DFT results

Mg2HfZrCu4 (space group P4/mmm) / PET-MAD-S 1.6 (machine-learned potential) / polycrystalline shear modulus in the Voigt-Reuss-Hill approximation: 45.71 GPa / Young's modulus E in the Hill approximation: 118.7 GPa / stiffness matrix element C11: 169.3 GPa / stiffness matrix element C12: 45.69 GPa / stiffness matrix element C13: 79.44 GPa / stiffness matrix element C33: 137.4 GPa